DFT results

Q: What does vdW-DF-C09 give for the hafnium palladium silicide Hf3Pd4Si4 (Immm)?
A: The electronic density of states near the Fermi level (within about 0.4 eV) is 0.334 states/eV per atom.

Task: estimate the DFT (LDA) result for the (101) surface of CrNi5 (P4/mmm) (9.5 Å film) (remark: doubtful).
Answer: magnetic moment per atom 0.38 μB/atom

Q: What does DFT-r2SCAN give for a neutral Nb-on-Rh antisite in Nb2RhCo2 (P4/mbm) (30-atom cell, from the pure elements)?
A: The ΔE_f is 0.86 eV.

Q: What does r²SCAN+rVV10 give for Ti5Ru4Zn (P4/mmm)?
A: The electronic density of states near the Fermi level (within about 0.2 eV) is 0.264 states/eV per atom.